Computed values

With r2SCAN on r2SCAN+rVV10 geometries, we obtain for a C atom (in C5HF6O2; bonded to H and 2 C) of reacted hexafluoroacetylacetone (enol) (split into C5HF6O2 (on Y) and H (on O)) on fluorinated bixbyite Y2O3(111) at a bridging F coverage of 3.1 nm⁻² (0.52 nm⁻² coverage) (remark: other products may be lower; less sure, as electrons probably drifted into a level that the hole pulls down) a Bader charge of C (with the core hole, counting its charge) of -1.25 e and an adsorbate's gain of Bader electrons with the core hole (which overstates the charge transfer) of 0.18. With PBEsol on HSE06 geometries, we obtain for rhenium substituting for silicon (Re_Si) in 4H-SiC (polytype 4H, quasicubic (k) site of the Si sublattice, defect charge +2, total spin 1/2, local symmetry ≈ C1) a net spin on all the C atoms of 0.20 electrons, a net spin on all the Re atoms of 0.60 electrons and a net spin on all the Si atoms of 0.20 electrons. Calculations on HfCp2Cl2 adsorbed on hydroxylated monoclinic ZrO2(-111), with 4.5 bridging OH per nm² (0.75 intact molecules per nm²) with r2SCAN+rVV10 (remark: partly dissociated, with a bond stretched by over 18%; at best metastable, as a reacted form is lower in r2SCAN+rVV10; a bond of the surface opens) yield a deformation energy of the surface of 1.75 eV, a deformation energy of the adsorbate of 3.13 eV and an interaction energy of the deformed adsorbate and surface of -6.61 eV. Calculations on palladium substituting for tellurium (Pd_Te) in paratellurite (TeO2) with DFT-r2SCAN (remark: the spin is unsure; this charge state isn't settled) yield a local moment on the Pd atom (charge +3, in its PAW sphere) of 0.55 μB, a local moment on the Pd atom (charge +1, in its PAW sphere) of 0.38 μB, a local moment on the Pd atom (charge -1, in its PAW sphere) of 0.44 μB and a local moment on the Pd atom (charge -3, in its PAW sphere) of 0.72 μB. With HSE06 ΔSCF on r2SCAN geometries, we obtain for an O atom (neighbours Zn at 2.03 Å (which has 4 O), In at 2.15 Å (6 O), In at 2.15 Å (6 O), In at 2.39 Å (6 O)) in amorphous InZnO_x (In/Zn = 5/1) (quenched structure 4, no defects) (remark: not checked against measurements; a learned potential made the glass) a core-level O 1s binding-energy shift (relative to its element's mean in the defect-free film) of -0.20 eV. Calculations on the ligand transfer F* + SiHCl(CH3)2 → H* + SiFCl(CH3)2, which hands H to a top Mg atom (originally bonded to 5 F) on MgF2(110) (cell area 1.58 nm²) with transition-state theory on rev-vdW-DF2//r2SCAN+rVV10 (remark: r2SCAN+rVV10 missed its lab check on barriers; a lower path may exist; the barrier may be largely the molecule's release from another site; the products lie above the transition state) yield a log10 of the rate of crossing the barrier in s⁻¹ (from the gas at 1 Torr, per free site, 150 °C) of -8.9, a log10 of the rate of crossing the barrier in s⁻¹ (from the gas at 1 Torr, per free site, 250 °C) of -7.1, a log10 of the rate of crossing the barrier in s⁻¹ (from the gas at 1 Torr, per free site, 350 °C) of -5.9, a log10 of the rate constant of crossing the barrier in s⁻¹ (from the adsorbed state, 150 °C) of -6.5, a log10 of the rate constant of crossing the barrier in s⁻¹ (from the adsorbed state, 250 °C) of -3.0 and a log10 of the rate constant of crossing the barrier in s⁻¹ (from the adsorbed state, 350 °C) of -0.6. With DD-PBE0 on HSE06 geometries, we obtain for an aluminum–aluminum defect pair (Al_Si–Al_Si) in sinoite (Si2N2O) (charge +1, spin 3/2, about C1 symmetry, nucleus: Si with 1 O at 1.61 Å and 3 N at 1.71 to 1.74 Å, 1.74 Å from the atom with the most spin, mean of 2 alike) (remark: the isotropic part lacks core polarization) an isotropic ²⁹Si hyperfine coupling a of 9.54 MHz and an axial ²⁹Si hyperfine coupling b (A∥ = a + 2b) of 0.22 MHz. With DFT-HSE06, we obtain for a Ge dangling bond (backed by three O) with added OH near the interface of nitrided GeO2 on Ge(001) (5.1 Å into the a-GeO2 from interface 1) (remark: one site in one model; shallow levels aren't counted; a lower structure may be missing) a stable charge across the gap of Ge of 0.00 e. With harmonic transition-state theory on rev-vdW-DF2, we obtain for the surface reaction SiF2I2_ads → SiF2I_ads + I_ads on tetragonal MoSi2(110) terminated by both Mo and Si atoms (remark: this method missed its lab check on barriers) a log10 of the forward rate constant in s⁻¹ (200 °C) of 11.8, a log10 of the forward rate constant in s⁻¹ (300 °C) of 11.9, a log10 of the forward rate constant in s⁻¹ (400 °C) of 12.0, a log10 of the backward rate constant in s⁻¹ (300 °C, per site at unit coverages) of 3.0 and a log10 of the reaction probability per collision from the gas (300 °C) of 0.0. With ωB97X-D3(BJ), we obtain for the product complex of the gas-phase ligand exchange Zr(N(CH3)2)4 + AlH3 → ZrH(N(CH3)2)3 + AlH2(N(CH3)2) (spin multiplicity 1) an entropy at 298 K and 1 bar relative to the separated reactants of -187.3 J/(mol K), a N-Al distance (additional bond between the two reactants) of 1.92 Å, a N-Al Mayer bond order (additional bond between the two reactants) of 0.66 and a total Hirshfeld charge on the first reactant's atoms of 0.23 e. With HISS, we obtain for N_O with added H near the a-HfO2/a-In3GaZn2O8 interface (2.6 Å into the a-In3GaZn2O8 from interface 1) (remark: one site in one model; includes a wider rearrangement of the stack; its depth differs with its charge; the passivant doesn't stay bonded at the defect; a nearby site is lower; a lower state of another sort isn't counted; not checked against measurements) a passivation reaction energy (negative if exothermic) exchanging atoms with H2 molecules (Fermi level at mid-gap of amorphous In3GaZn2O8) of -0.93 eV. With rev-vdW-DF2 on r2SCAN+rVV10 geometries, we obtain for one N2 molecule on free-standing monolayer 1H-MoS2 with a vacancy of one Mo and three of its S neighbours (cut from the upper face) (remark: r2SCAN+rVV10 missed its lab check on the few such cases measured; the defect has reconstructed, with an atom moved to another site; one such state, which may not be the lowest) an energy relative to the free gas (chemisorbed) of 0.012 eV. With HSE06 on r2SCAN geometries, we obtain for an O atom (bonded to 3 In and 1 Ga; 3.08 Å from the defect) at an O vacancy with one H 2.3 Å away (charge -1; as H on metal; the missing O was bonded to 2 In and 2 Ga; the metals nearest to the vacant site are In at 1.8 Å, Ga at 2.2 Å, In at 2.4 Å, Ga at 2.4 Å and In at 2.8 Å) in In-Ga-Zn oxide (amorphous, 3:2:1 metal atomic ratio) (remark: such values missed their lab check; a learned potential made the glass; metals trap two of the electrons, and in HSE06 such forms are almost never as stable as charge +1) a quadrupole coupling C_Q of ¹⁷O of 2.22 MHz. With rev-vdW-DF2, we obtain for the band of the symmetric C-H stretch of CH3 bonded to Si (2 modes per cell) at the reacting site after the step SiMe2(NMe2)2 → SiMe2(NMe2)* + NMe2* on α-Al2O3(0001) surface without adsorbates (simulation cell of 1.4 nm²) (remark: other bonds also changed, which the equation doesn't show; the product may have lower forms) a mean length of the stretching bonds of 1.103 Å. Calculations on In on Zn's site at the Zn core of the 30° Shockley partial in ZnSe (space group F-43m) (Burgers vector 1/6⟨112⟩, line along ⟨110⟩, glide plane (111), core structure: glide set, unreconstructed, one defect per 16.0 Å of line) with dielectric-dependent r2SCAN hybrid on r2SCAN geometries (remark: the same calculation in r2SCAN missed its lab check in Si; only the best place tried, as it's hardly bound or is repelled; includes the potential of a charged line, which depends on the cell) yield a binding energy to the dislocation (positive if they attract, Fermi level at mid-gap, charge -1 at the core and +1 in the bulk) of -0.12 eV. With DFT-r2SCAN, we obtain for silver on a lattice site (Ag_Ge) in Ge (charge-state-specific ground-state geometry) (remark: the spin is unsure) a transition level above valence band (0/-1) of 0.18 eV, a pressure coefficient of the transition level's height above the valence band (0/-1) of -4 meV/GPa and a pressure coefficient of the transition level's depth below the conduction band (0/-1) of 50 meV/GPa. When Ge (Fd-3m) is measured, the defect level above the valence band is 0.38 eV (for Ag, 300 K, acceptor). Calculations on tin substituting for selenium (Sn_Se) in orthorhombic Sb2Se3 (space group Pnma) (substitutional on Wyckoff letter c (multiplicity 4), antimony coordination number 3, mean neighbour distance 2.87 Å) with DFT-HSE06 (remark: a further charge may be stable; a charge may not be stable; a lower state may be missing) yield a lowest stable charge of -2 e. Calculations on Si/Ti co-substituted HfO2 (monoclinic, P21/c) with cation fractions of 3.12% and 3.12%, respectively (zero stress, one Hf30SiTiO64 special quasirandom structure (SQS)) with DFT-PBEsol (remark: not checked against measurements) yield an energy relative to the polar Pca21 phase of -61.2 meV per formula unit. With DFT-r2SCAN, we obtain for a Ga vacancy near the interface of HfO2 on GaN(0001) (3.5 Å into the GaN from interface 1, the Ga face, (0001), of GaN against HfO2, at a site bonded to 4 N, Fermi level at the VBM of GaN, against α-Ga) (remark: one site in one model; the defect moves or rebonds away from this site; includes a wider rearrangement of the stack; not checked against measurements) a formation energy (charge +3) of 3.79 eV and a formation energy (charge +2) of 4.55 eV. With DFT-HSE06, we obtain for Si-doped wurtzite Zn0.67Mg0.33O with Si on 4.17% of cation sites and charge-compensating vacancies on 4.17% of cation sites (zero stress, one Zn28Mg16Si2O48 special quasirandom structure (SQS)) (remark: the same calculation in r2SCAN+rVV10 missed its lab check) an optical permittivity perpendicular to c of 3.22 and an optical permittivity along c of 3.27. With r2SCAN+rVV10//rev-vdW-DF2, we obtain for the surface reaction WOCl4* + Si* ⟶ WOCl3* + SiCl* over Si-terminated tetragonal WSi2(112) with 14.5 nm⁻² of preadsorbed Si (A = 1.24 nm²) (remark: the same calculation in rev-vdW-DF2 missed its lab check on clean surfaces' barriers; the surface itself rearranges; the layer rearranges into a lower form than its reference; the search may have missed a lower arrangement of the layer; only an estimate, as no saddle converged) an activation barrier from the separately adsorbed reactants of 1.18 eV and a reverse activation barrier from the separately adsorbed products of 2.23 eV. Calculations on a calcium–hydrogen defect pair (Ca_Al–H_i) in AlN (total magnetic moment 1 μB for q = +1 and 0 μB for q = 0) with DFT-HSE06 (remark: the carrier changes its orbital on the way; such barriers missed their lab check, and real ones can be far lower) yield a Marcus capture barrier (hole capture at charge 0) of 0.02 eV. With DFT-r2SCAN, we obtain for barium substituting for aluminum (Ba_Al) in zinc-blende AlP a distance from the Ba atom to its nearest neighbour, P (charge +3) of 3.01 Å, a displacement of the Ba atom from the lattice site (charge +3) of 0.96 Å, a distance from the Ba atom to its nearest neighbour, P (charge +1) of 2.87 Å, a displacement of the Ba atom from the lattice site (charge +1) of 1.02 Å, a distance from the Ba atom to its nearest neighbour, P (charge 0) of 2.81 Å and a displacement of the Ba atom from the lattice site (charge 0) of 0.91 Å. Calculations on Ru (space group Fm-3m) (tensile axis ∥ [221], all other σ_ij = 0) with DFT-PBEsol (remark: past the first instability in r2SCAN) yield a true tensile stress (at 5% tensile strain) of 24.0 GPa, a true tensile stress (at 7.5% tensile strain) of 32.7 GPa, a true tensile stress (at 10% tensile strain) of 39.4 GPa, a true tensile stress (at 12.5% tensile strain) of 43.5 GPa, a true tensile stress (at 15% tensile strain) of 44.5 GPa and a true tensile stress (at 16.2% tensile strain) of 43.8 GPa.